First-principles data

Task: estimate the DFT-HSE06 result for Sn2PbSi in I-42d ([110] axis strained by +2%, remaining dimensions unchanged).
Answer: density of electronic states g(E) within roughly 0.2 eV on either side of the Fermi level 0.025 states/eV per atom, elastic strain energy 3.497 meV per atom and stress along the uniaxial loading direction (positive for tension) 1.688 GPa

Q: What does DFT-PBEsol give for CaCu5-type SrPt5 ((10-10) plane strained biaxially by +1.2%)?
A: The density of electronic states g(E) within roughly 0.2 eV on either side of the Fermi level is 0.612 states/eV per atom, the elastic strain energy is 5.229 meV per atom and the average in-plane normal stress (+ tensile, − compressive) is 3.830 GPa.

Task: estimate the MS0 result for ordered KBr0.75Cl0.25 in Imm2.
Answer: computed band-gap energy 4.92 eV

Q: What does DFT-HSE06 give for PtPbSbO6 in P312?
A: The ΔEf is -0.93 eV per atom.

Task: estimate the PET-OMat-S (machine-learned potential) result for Co7Al in Fm-3m.
Answer: modulus of rigidity (Hill average) 75.68 GPa, Hill-averaged Young's modulus 194.3 GPa, C11 201.8 GPa, C12 123.8 GPa, C44 117.7 GPa and Poisson's ratio (Hill) 0.284

Q: What does DFT-r2SCAN give for Ca2Rh3Cu in R-3m?
A: The crystal density is 7.267 g/cc, the avg. NN distance rNN is 2.749 Å, the lattice constant a is 5.334 Å, the c lattice constant is 12.59 Å and the average distance from the Cu site to its 6 nearest neighbors is 2.602 Å.

Q: What does rev-vdW-DF2 give for 3R-TaS2 in R3m (+2% biaxial strain in the (0001) plane, other dimensions held)?
A: The density of electronic states g(E) within roughly 0.2 eV on either side of the Fermi level is 0.831 states/eV per atom, the mean Fermi velocity ⟨vF⟩ is 2.469 10⁵ m/s, the elastic strain energy is 13.07 meV per atom and the average in-plane normal stress (+ tensile, − compressive) is 5.190 GPa.

Q: What does DFT-r2SCAN give for BaGaSi in P-6m2 (on the lattice of BaCuSi)?
A: The density of electronic states g(E) within roughly 0.2 eV on either side of the Fermi level is 0.413 states/eV per atom, the mean Fermi velocity ⟨vF⟩ is 5.047 10⁵ m/s, the unscreened plasma energy averaged over polarisation directions is 3.559 eV, the in-plane Drude plasma frequency is 4.064 eV, the unscreened plasma frequency along c is 2.233 eV and the orientationally averaged ρλ figure of merit is 22.06 10⁻¹⁶ Ω m².

Q: What does vdW-DF2 give for Ti2MoZn in Fm-3m?
A: The volume per atom is 16.6 Å3/atom.

Q: What does DFT (LDA) give for LaYNi2 in Pm (remark: doubtful: it includes the strain energy of another functional's geometry)?
A: The excess enthalpy over a mechanical mixture of Cmcm LaNi and Cmcm YNi is 7.167 meV per atom.

Task: estimate the DFT-r2SCAN result for Ba3Zr2SnO9 in P-3m1 (remark: without LO-TO splitting).
Answer: maximum zone-center phonon frequency (no LO-TO splitting) 783 cm^-1

Task: estimate the DFT-r2SCAN result for Ca3ZnN2O in P4/mmm.
Answer: electron effective mass m* 1.03 m_e

Q: What does B3LYP give for ordered TiPtGe0.5Si0.5 in R3m?
A: The computed minimum vertical band gap is 2.358 eV.

Q: What does DFT-HSE06 give for B4PAsSb2 in Amm2 ((010) plane strained biaxially by +0.75%)?
A: The computed band-gap energy is 1.28 eV.

Task: estimate the PET-OMAD-S (machine-learned potential) result for Ta3Ti3CN2 in P3m1.
Answer: ΔEf -1.08 eV per atom

Task: estimate the DFT-PBEsol result for cadmium cyanamide (CdCN2) in I-4m2 (remark: without LO-TO splitting).
Answer: maximum zone-center phonon frequency (no LO-TO splitting) 2085 cm^-1

Q: What does OFR2 give for Ca2MgPAs in Cmc2_1?
A: The volume per atom is 23.9 Å3/atom.

Q: What does DFT-r2SCAN give for Li2HgSiSe4 in I-42m?
A: The volume per atom is 24.0 Å3/atom.

Q: What does DFT-PBEsol give for Ca3Zn2P4 in C2/m?
A: The Debye characteristic temperature from elastic data is 423.3 K.

Q: What does DFT (LDA) give for Ge2Te3 in R-3m (remark: without LO-TO splitting)?
A: The maximum zone-center phonon frequency (no LO-TO splitting) is 184 cm^-1.

Task: estimate the PET-OMAD-S (machine-learned potential) result for InAl5PAs5 in Pmm2 (at 8 GPa).
Answer: isotropic average of the lattice thermal conductivity tensor at 300 K 11.08 W/(m K) and direction-averaged lattice contribution to the thermal conductivity at 300 K with every element isotopically pure 11.08 W/(m K)

Q: What does DFT-PBEsol give for Fr2CuAgSO3 in Cm?
A: The volume per atom is 27.2 Å3/atom.

Q: What does DFT-r2SCAN give for Tl2TeCl2Br4 in I4/m (remark: without LO-TO splitting)?
A: The maximum zone-center phonon frequency (no LO-TO splitting) is 260 cm^-1.

Q: What does GAM give for InGaSb2O8 in P-1 (remark: doubtful)?
A: The mean high-frequency relative permittivity is 4.304 and the isotropically averaged refractive index n(λ → ∞) is 2.075.